Computed values

r2SCAN+rVV10 on rev-vdW-DF2 geometries predicts that an ordered monolayer of the alkyne C8H6 (R-C≡CH → RCC* + ½ H2, R = phenyl) on adsorbate-free Au(111) surface (remark: this kind of calculation missed its lab check; without the herringbone reconstruction) has a molecular areal density of lowest energy per molecule (candidates 3.43, 3.92 and 4.58) of 4.58 molecules/nm².
optB88-vdW on rev-vdW-DF2 geometries predicts that an ordered monolayer of the phosphonic acid C12H11O3P (R-PO(OH)2 → RPO3H* + ½ H2, R = biphenyl-4-yl) on adsorbate-free Ni(111) surface (remark: this kind of calculation missed its lab check) has a molecular areal density of lowest energy per molecule (candidates 3.21, 3.85 and 4.81) of 3.85 molecules/nm².